DFT results

Crystal, Symmetry, System, Theory, Surface energy σ [J/m^2]
NiSnGe2As4 (112) surface, I-42m, NSP calculation, r2SCAN+rVV10, 0.7